Sc$_5$SiSe$_4$ [I4/m] by r2SCAN meta-GGA -> ħω_p 4.1 eV, Fermi velocity v$_F$ (rms) 0.51 ×10⁶ m/s, DOS at E$_F$ summed over both spin channels 0.50 per eV per atom, total e–ph coupling constant 0.34, transport electron-phonon coupling constant 0.42, median phonon energy weighted by α_tr²F(ω)/ω 21 meV
SmBi2O4I [P4/mmm], holes by r2SCAN + spin-orbit coupling -> peak relaxation-time-normalized power factor at 300 K 17 ×10¹⁰ W/(m K² s), peak relaxation-time-normalized power factor at 600 K 33 ×10¹⁰ W/(m K² s), peak relaxation-time-normalized power factor at 900 K 49 ×10¹⁰ W/(m K² s)
TlNb$_2$PS$_{10}$ [Pc] by r2SCAN and r2SCAN+rVV10 -> electronic contribution to the dielectric constant 6.27, ionic permittivity 4.42, refractive index n 2.50, Δn 0.359, sub-bandgap reflectance 0.184, electronic polarizability 48.6 Å³ per formula unit
wolframite-type MnMoO$_4$, at a temperature of 600 K by r2SCAN+U -> wavenumber below which vibrational modes carry 50% of the heat current 87 cm⁻¹, wavenumber below which vibrational modes carry 90% of the heat current 336 cm⁻¹
SrTiSi$_3$O$_9$ [P$\bar{6}$c2] by r2SCAN meta-GGA -> maximum thickness-shear-mode (TSM) coupling coefficient k² 0.1 %, maximum e$_{31}$,f of a clamped film 0.10 C m⁻², largest energy harvesting figure of merit e$_{31}$,f²/ε 0.11 GPa
WTeSe [P$\bar{3}$m1], at a temperature of 600 K by r2SCAN+rVV10 -> median heat-carrier speed in the least thermally conductive direction 1.3 km s⁻¹, median relaxation time τ of the heat carriers in the most thermally resistive direction 98 ps
Cu2CrS4 [P-42m] by r2SCAN+rVV10 -> one-dimensional rms displacement of Cu atoms at 0 K 0.049 angstrom, one-dimensional rms displacement of Cr atoms at 0 K 0.040 angstrom, one-dimensional rms displacement of S atoms at 0 K 0.053 angstrom
ZrSnO$_4$ [C2/c], conduction-band electrons by HSE06 + spin-orbit coupling -> thermopower S with 1e+18 carriers/cm³ at 300 K -427 μV/K, thermopower S with 1e+19 carriers/cm³ at 300 K -238 μV/K, thermopower S with 1e+20 carriers/cm³ at 300 K -108 μV/K, thermopower S with 1e+21 carriers/cm³ at 300 K -48 μV/K